{"compound": "BaPtAs2", "space_group": "Cmcm", "method": "r2SCAN+rVV10", "magnetic moment [μB/atom]": 0.00}
{"compound": "Ca2Ni3O8", "space_group": "C2/m", "method": "r2SCAN+rVV10", "E_form [eV per atom]": -1.75}
{"compound": "Li3MnNb4O12", "space_group": "P1", "method": "r2SCAN", "volume per atom [Å³ per atom]": 10.9}
{"compound": "Nb3N2", "space_group": "R-3c", "system": "(11-26) surface", "method": "r2SCAN", "γ_surf [J/m2]": 2.51}
{"compound": "Al2SiSe", "space_group": "No. 122", "system": "(1 1 0) facet", "method": "r2SCAN+rVV10", "VBM depth below vacuum [eV]": 5.31}
{"compound": "FeScW2O8", "space_group": "P-1", "method": "r2SCAN+U", "mass per unit volume [g/cm^3]": 7.21}
{"compound": "YMgCo2Ni2", "space_group": "No. 44", "method": "r2SCAN", "theoretical E_gap [eV]": 0.00}
{"compound": "KMgAs", "space_group": "No. 129", "method": "r2SCAN", "compression modulus [GPa]": 30}